With DFT (LDA), we obtain for Ba3TaO6 (space group C2/m) an atomic volume of 16.6 A^3/atom.
Calculations on Sr4Mg5La (space group P4/mmm) with hybrid DFT (HSE06) yield an atomic volume of 35.9 A^3/atom.